At the RPBE//rev-vdW-DF2 level, OSiO on Ru(0001) (remark: the same calculation in rev-vdW-DF2 missed its lab check) shows a formation energy relative to H2O(g), SiH4(g) and H2(g) of -0.92 eV.
At the r2SCAN level, interstitial O in amorphous InGaZnO4 of low density (5.53 g/cm³) (at a site where it rests at charge 0 as a peroxide ion, with O bonded to Zn at 2.06 Å, Ga at 2.23 Å, In at 2.43 Å, and O bonded to Zn at 2.03 Å, In at 2.19 Å, Fermi level at the conduction band minimum, against ½O2) (remark: a learned potential made the glass; not checked against measurements, and a related check on crystals missed; one site in one model) shows a ΔE_f (charge 0) of 0.65 eV and a ΔE_f (charge -2) of -0.83 eV.
At the optB88-vdW//rev-vdW-DF2 level, COOH adsorbed on CO-precovered Rh(111) with 6.0 CO per nm² (1.01 nm² cell) (remark: the same calculation in rev-vdW-DF2 missed its lab check on clean surfaces) shows a formation energy relative to H2O(g), CH4(g) and H2(g) of 0.98 eV and an adsorption energy relative to that on the clean surface (positive = destabilized) of -0.11 eV.
According to optB88-vdW//rev-vdW-DF2, MoH2(EtCp) adsorbed on Mo(110) (remark: the same calculation in rev-vdW-DF2 missed its lab check) has a reaction energy of formation from solid molybdenum, gaseous CH4 and gaseous H2 of 4.28 eV.